Calculated properties

[HSE06] α-alumina [R-3c], platinum interstitial defect, spin magnetic moments of 1 and 0 μB in charge states +3 and +2, respectively (remark: the same atoms are lower as another defect; such values missed their lab check): free-to-bound emission linewidth at 0 K (electron capture in charge state +3) = 0.78 eV, luminescence band width at 0 K for capture of a hole by the defect with charge +2 = 0.71 eV